Task: estimate the r2SCAN meta-GGA result for a (110)-oriented CoSbTe surface (space group Pmn21) (slab: large).
Answer: Ead of H using r²SCAN -0.16 eV, Ead of Cl using r²SCAN -0.62 eV and r²SCAN adsorption energy difference ΔE_H* − ΔE_Cl* 0.46 eV

Q: What does r2SCAN meta-GGA give for a (101)-oriented MoAs2S surface (space group P-1) (slab: large)?
A: The Ead of H using r²SCAN is 0.10 eV, the ΔE_ads(OH) at the r²SCAN level is 0.15 eV and the atomic hydrogen adsorption energy minus OH adsorption energy from the r²SCAN meta-GGA is -0.05 eV.

Q: What does r2SCAN meta-GGA give for the (001) surface of ScTi2N3 (space group Immm) (slab: large)?
A: The Ead of H using r²SCAN is 0.22 eV.

Q: What does r2SCAN meta-GGA give for a (100)-oriented Pt4Rh3As4P10 surface (space group P21/c) (slab: large)?
A: The Ead of H using r²SCAN is -0.46 eV, the Ead of S using r²SCAN is -0.05 eV and the r²SCAN adsorption energy difference ΔE_H* − ΔE_S* is -0.42 eV.

Q: What does r2SCAN meta-GGA give for the (0001) surface of Pt4ZnGa4Si3 (space group R3m) (slab: large)?
A: The Ead of H using r²SCAN is -0.06 eV, the ΔE_ads(CO) at the r²SCAN level is -0.57 eV and the atomic hydrogen adsorption energy minus CO adsorption energy from the r²SCAN meta-GGA is 0.51 eV.

Q: What does r2SCAN meta-GGA give for a (10-14)-oriented beta-MoB2 surface (space group R-3m) (slab: large)?
A: The Ead of H using r²SCAN is -0.90 eV, the Ead of S using r²SCAN is -2.07 eV and the r²SCAN adsorption energy difference ΔE_H* − ΔE_S* is 1.18 eV.

Task: estimate the r2SCAN meta-GGA result for the (021) surface of ThSiO (space group Cmcm).
Answer: Ead of H using r²SCAN -0.29 eV

Q: What does r2SCAN meta-GGA give for a (01-14)-oriented Zr4Y2C3N3 surface (space group P3m1)?
A: The Ead of H using r²SCAN is -1.11 eV.

Task: estimate the r2SCAN meta-GGA result for a (0001)-oriented Sn2InRh2 surface (space group P-3m1) (slab: large).
Answer: Ead of H using r²SCAN -0.06 eV, Ead of S using r²SCAN -0.65 eV and r²SCAN adsorption energy difference ΔE_H* − ΔE_S* 0.59 eV

Task: estimate the r2SCAN meta-GGA result for a (110)-oriented SnCoFe2 surface (space group Cmcm) (slab: large).
Answer: Ead of H using r²SCAN -0.55 eV, Ead of S using r²SCAN -1.79 eV and r²SCAN adsorption energy difference ΔE_H* − ΔE_S* 1.24 eV

Q: What does r2SCAN meta-GGA give for a (0001)-oriented Cu3La2O2 surface (space group P-3m1) (slab: large)?
A: The Ead of H using r²SCAN is -0.64 eV, the ΔE_ads(CH3) at the r²SCAN level is 0.16 eV and the atomic hydrogen adsorption energy minus CH3 adsorption energy from the r²SCAN meta-GGA is -0.80 eV.

Task: estimate the r2SCAN meta-GGA result for the (0001) surface of CoNi2Cu4 (space group R-3m) (slab: large).
Answer: Ead of H using r²SCAN -0.30 eV, Ead of S using r²SCAN -1.22 eV and r²SCAN adsorption energy difference ΔE_H* − ΔE_S* 0.92 eV

Task: estimate the r2SCAN meta-GGA result for a (0001)-oriented In2NbTi2N2 surface (space group R3m) (slab: large).
Answer: Ead of H using r²SCAN 0.01 eV

Q: What does r2SCAN meta-GGA give for the (0001) surface of Mg3B4 (space group R-3m) (slab: large)?
A: The Ead of H using r²SCAN is -0.19 eV, the ΔE_ads(CH3) at the r²SCAN level is 0.68 eV and the atomic hydrogen adsorption energy minus CH3 adsorption energy from the r²SCAN meta-GGA is -0.88 eV.

Task: estimate the r2SCAN meta-GGA result for a (100)-oriented LaBa26O27 surface (space group Fm-3m) (slab: large).
Answer: Ead of H using r²SCAN -0.29 eV, ΔE_ads(CH3) at the r²SCAN level 0.41 eV and atomic hydrogen adsorption energy minus CH3 adsorption energy from the r²SCAN meta-GGA -0.70 eV

Q: What does r2SCAN meta-GGA give for AlInPd4 (space group Pmc21)?
A: The Ead of H using r²SCAN is -0.33 eV.

Q: What does r2SCAN meta-GGA give for a (01-18)-oriented Ta3YC4 surface (space group R-3m)?
A: The Ead of H using r²SCAN is -0.71 eV.

Task: estimate the r2SCAN meta-GGA result for the (110) surface of Cu3Fe3Ga2Se8 (space group P-4) (slab: large).
Answer: Ead of H using r²SCAN 0.32 eV, ΔE_ads(CO) at the r²SCAN level -0.83 eV and atomic hydrogen adsorption energy minus CO adsorption energy from the r²SCAN meta-GGA 1.15 eV

Q: What does r2SCAN meta-GGA give for a (001)-oriented GaMoW2Si5 surface (space group C2) (slab: large)?
A: The Ead of H using r²SCAN is -0.47 eV.

Q: What does r2SCAN meta-GGA give for the (010) surface of Fe2NiRhSbAs7 (space group P1) (slab: large)?
A: The Ead of H using r²SCAN is -0.28 eV, the Ead of O using r²SCAN is 0.57 eV and the r²SCAN adsorption energy difference ΔE_H* − ΔE_O* is -0.85 eV.

Q: What does r2SCAN meta-GGA give for the (110) surface of Ti6O7N3 (space group Cm) (slab: large)?
A: The Ead of H using r²SCAN is -0.51 eV.

Q: What does r2SCAN meta-GGA give for a (0001)-oriented IrS2 surface (space group P-3m1) (slab: large)?
A: The Ead of H using r²SCAN is -0.42 eV, the ΔE_ads(CO) at the r²SCAN level is -0.07 eV and the atomic hydrogen adsorption energy minus CO adsorption energy from the r²SCAN meta-GGA is -0.35 eV.

Q: What does r2SCAN meta-GGA give for the (110) surface of Pd2Cd3In2 (space group Ibam) (slab: large)?
A: The Ead of H using r²SCAN is 0.15 eV, the ΔE_ads(CO) at the r²SCAN level is -0.99 eV and the atomic hydrogen adsorption energy minus CO adsorption energy from the r²SCAN meta-GGA is 1.15 eV.

Q: What does r2SCAN meta-GGA give for a (100)-oriented HgPd4Sb12 surface (space group Im-3)?
A: The Ead of H using r²SCAN is 0.13 eV.

Q: What does r2SCAN meta-GGA give for a (210)-oriented CuNi7Ge2Si2 surface (space group Pm) (slab: large)?
A: The Ead of H using r²SCAN is -0.65 eV.

Q: What does r2SCAN meta-GGA give for Ga4Cu3Se8 (space group P-4)?
A: The Ead of H using r²SCAN is -0.67 eV, the ΔE_ads(OH) at the r²SCAN level is 0.28 eV and the atomic hydrogen adsorption energy minus OH adsorption energy from the r²SCAN meta-GGA is -0.96 eV.

Task: estimate the r2SCAN meta-GGA result for a (112)-oriented Fe3B4 surface (space group Immm).
Answer: Ead of H using r²SCAN -0.56 eV

Q: What does r2SCAN meta-GGA give for a (001)-oriented Au2NbTa surface (space group P4mm) (slab: large)?
A: The Ead of H using r²SCAN is -0.32 eV, the Ead of Cl using r²SCAN is -1.49 eV and the r²SCAN adsorption energy difference ΔE_H* − ΔE_Cl* is 1.17 eV.

Q: What does r2SCAN meta-GGA give for a (10-11)-oriented Bi24Pd7RhBa surface (space group R3) (slab: large)?
A: The Ead of H using r²SCAN is 0.15 eV, the ΔE_ads(CO) at the r²SCAN level is -0.68 eV and the atomic hydrogen adsorption energy minus CO adsorption energy from the r²SCAN meta-GGA is 0.83 eV.

Task: estimate the r2SCAN meta-GGA result for a (310)-oriented Zn2Pt6Ni surface (space group C2/m) (slab: large).
Answer: Ead of H using r²SCAN -0.61 eV, Ead of O using r²SCAN 0.78 eV and r²SCAN adsorption energy difference ΔE_H* − ΔE_O* -1.38 eV

Task: estimate the r2SCAN meta-GGA result for the (110) surface of Cu2Ni8Te9 (space group P4) (slab: large).
Answer: Ead of H using r²SCAN -0.79 eV

Q: What does r2SCAN meta-GGA give for a (11-2)-oriented Pd13Ni2 surface (space group P-1)?
A: The Ead of H using r²SCAN is -0.54 eV, the ΔE_ads(CO) at the r²SCAN level is -1.91 eV and the atomic hydrogen adsorption energy minus CO adsorption energy from the r²SCAN meta-GGA is 1.37 eV.